A (11-20) slab of ZnNbF6 (space group #148) (10.5-Å-thick slab) was studied in DFT-PBEsol, where its DOS near EF (about ±0.2 eV) equals 1.224 states/eV per atom. Ca_Te in alpha-tellurium dioxide (space group #92) (1 of 8 replaced) was studied in MACE-MPA-0 (machine-learned potential), where its substitution energy equals -3.56 eV.